| compound | symmetry | theory | lowest optical-branch frequency at the BZ center (negative for an imaginary mode) [1/cm] |
|---|---|---|---|
| Sn2GeP4 | P21/m | PBEsol | -136.8 |